PtNiSi2 [Pmc21] was studied in r²SCAN, where its density of states within about 0.4 eV of the Fermi energy equals 0.244 states/eV per atom.

Within PBEsol, Pt4Ru [Immm] is found to have a cell volume per atom of 14.7 Å3/atom.

Within PBE, the neutral V_Pt defect in Pt2Si3 [P6_3/mmc] (simulation box of 40 atoms) is found to have a mean radial shift ⟨Δr⟩ of the defect's first neighbours (negative if inward) of -0.123 Å and a max. displacement of host atoms of 0.712 Å.

Within PBEsol, Ta2NbC3 [Immm] is found to have a calculated E_g of 0.00 eV.